First-principles data

[r²SCAN+rVV10] hydroxylated α-cristobalite SiO2(101) (single silanols, 4.9 OH/nm²), band of the O-H stretch of hydrogen-bonded OH bonded to Si (the lower in wavenumber of 2 such; one mode per cell) at the reacting site after the step O-H* + Hf(OMe)4 → O-Hf(OMe)3* + MeOH, simulation cell of 1.6 nm² (remark: the product may have lower forms): bond length averaged over the stretching bonds = 0.986 Å, k_∥ (Cartesian, interatomic, along the bond) = 38.3 eV/Å², length of the H···O hydrogen bond = 1.77 Å
[DFT-PBEsol] clean Si(001)-2×1, band of the Si-Si stretch of SiH2 bonded to Si (one mode per cell) at the reacting site after the step Si2H6(g) → Si2H5* + H* (at the two atoms of one dimer (bare Si and bare Si)), 2.4 nm² cell (remark: the product may have lower forms): bond length averaged over the stretching bonds = 2.348 Å
[r²SCAN+rVV10] HfO2(-111) (monoclinic, hydroxylated, terminal OH 2.3/nm², bridging OH 2.3/nm²), band of the Hf-O stretch of OH bonded to Hf (mixed with the torsion of OH bonded to Hf; one mode per cell) at the reacting site before the step OH* + aniline → NHPh* + H2O, simulation cell of 1.3 nm²: bond length averaged over the stretching bonds = 2.037 Å, k_∥ (Cartesian, interatomic, along the bond) = 12.6 eV/Å², assigned motion's contribution to the vibrational band = 68 %
[r²SCAN+rVV10] β-Si3N4(0001) with 6.0 NH2/nm² and 6.0 NH/nm², band of the less bonded N-H stretch of hydrogen-bonded NH2 bonded to Si (one mode per cell) at the reacting site after the step N-H* + Hf(NMe2)4 → N-Hf(NMe2)3* + HNMe2, simulation cell of 1.5 nm² (remark: the product may have lower forms): bond length averaged over the stretching bonds = 1.010 Å, k_∥ (Cartesian, interatomic, along the bond) = 42.2 eV/Å², length of the H···N hydrogen bond = 2.23 Å